DFT results

| crystal | system | theory | remark | thermodynamic charge transition level ε(+1/0) above the valence-band maximum of bixbyite In2O3 [eV] |
|---|---|---|---|---|
| interstitial H near the interface of amorphous Al2O3 on bixbyite In2O3(001) | 2.3 Å into the bixbyite In2O3 from interface 1, bonded to 1 O at charge +1, bonded to 2 In at charge -1 | r2SCAN meta-GGA | one site in one model; one charge is only metastable; the same calculation in HSE06 missed its lab check | 4.38 |